At the PBE level, AuNa<sub>2</sub>RbO<sub>2</sub> (space group Pnnm) shows an enthalpy of formation of -1.07 eV per atom. According to r2SCAN, pyrite CuS<sub>2</sub> has an enthalpy of formation of -0.18 eV per atom. At the optB86b-vdW level, Cs<sub>2</sub>Te (space group Fm-3m) shows an enthalpy of formation of -1.08 eV per atom. Experiment gives Cs2Te (Pnma) a formation enthalpy of -1.2486 eV/atom (solution calorimetry). According to r2SCAN, CoVO3 (space group Pnma) has an enthalpy of formation of -2.06 eV per atom. At the r2SCAN level, V<sub>2</sub>RbO<sub>5</sub> (space group Cc) shows an enthalpy of formation of -2.56 eV per atom. At the r2SCAN level, K2Ca2CuO2(CO3)2 (space group Fmmm) shows an enthalpy of formation of -2.05 eV per atom. According to r²SCAN+rVV10, Cr<sub>6</sub>Cs<sub>4</sub>S<sub>7</sub> (space group Pm) has an enthalpy of formation of -1.03 eV per atom. According to r²SCANh, TlSH (space group Cmcm) has an enthalpy of formation of -0.30 eV per atom.